Calculated properties

Compound  Symmetry  Case  Method  Result
AlCo5Cu  I4mm, no. 107  ε_biax = +0.8% in the (001) plane  DFT-PBEsol  calculated bandgap energy 0.00 eV
Sr4Ca2SnGeS8  C2/m  -  PET-OMat-S (machine-learned potential)  frequency of the lowest Γ-point optical mode (negative values denote imaginary frequencies) -71.74 cm⁻¹